We ran PBEsol on a random distribution of Si on the Co sublattice of Co2Si (Pnma, #62) (6.2 per 100 lattice sites, or 9% of the Co sites, begun with parallel moments) and found that its crystal density is 7.43 g/cc and its volumetric strain with respect to the ideal crystal with an equal number of sites (error bar of at least 0.5 percentage points) is 2.2 %.
We ran rev-vdW-DF2 on solid Na3(C7H18NSi)3 (C7H18NSi has SMILES CC(C)(C)[N-][Si](C)(C)C) (molecular crystal, space group P-1, 2 formula units per primitive cell, an ordered model of a disordered crystal) and found that its ρ_calc is 1.068 g/cc.
When polar Pca2₁ Hf0.5Zr0.5O2 containing Ba on 6.25% of cation sites together with compensating O-site vacancies on 3.12% of O sites ((001) film at 0% biaxial strain, one quasi-random Hf15Zr15Ba2O62 cell) is calculated with r2SCAN+rVV10, the crystal density is 8.073 g/cc and the effective infrared-active mode frequency is 296 1/cm.
When randomly placed Mg atoms on Al sites in NiAl (Pm-3m) (25.0 per 100 lattice sites, or 50% of the Al sites) is calculated with PBEsol, the crystal density is 5.55 g/cc and the volumetric strain with respect to the ideal crystal with an equal number of sites (error bar of at least 0.5 percentage points) is 8.1 %.
When randomly placed Pt atoms on Ru sites in Ru (P63/mmc) (12.0 per 100 lattice sites) is calculated with PBEsol, the crystal density is 13.9 g/cc and the volumetric strain with respect to the ideal crystal with an equal number of sites (error bar of at least 0.5 percentage points) is 1.5 %.
When amorphous solid Co50Ta50 (melt-quenched, begun with parallel moments) is calculated with PBEsol (remark: a learned potential made the glass), the volumetric mass density is 14.4 g/cc.
We ran PBEsol on randomly located oxygen interstitial defects (O_i) in Co (P6_3/mmc, #194) (3.1 per 100 lattice sites, begun with parallel moments) and found that its crystal density is 9.30 g/cc and its volumetric strain with respect to the ideal crystal with an equal number of sites (error bar of at least 0.5 percentage points) is 2.7 %.
We ran PBEsol on randomly placed Cu atoms on Ti sites in TiN (Fm-3m) (2.9 per 100 lattice sites, or 6% of the Ti sites) and found that its crystal density is 5.58 g/cc and its volumetric strain with respect to the ideal crystal with an equal number of sites (error bar of at least 0.5 percentage points) is 0.1 %.
When Hf0.5Zr0.5O2, tetragonal, S.G. P42/nmc, cation sites 6.25% Ge and 6.25% Ce (stress-free, one quasi-random Hf14Zr14Ge2Ce2O64 cell) is calculated with r2SCAN+rVV10, the crystal density is 8.128 g/cc and the effective infrared-active mode frequency is 249 1/cm.
We ran rev-vdW-DF2 on solid Zr(C8H14NO2)2(NEt2)2 (C8H14NO2 has SMILES COCCN=C(C)C=C(C)[O-]) (molecular crystal, space group P21/c, 4 formula units per primitive cell) and found that its ρ_calc is 1.306 g/cc and its unit cell dimension along the unique axis is 11.291 Å.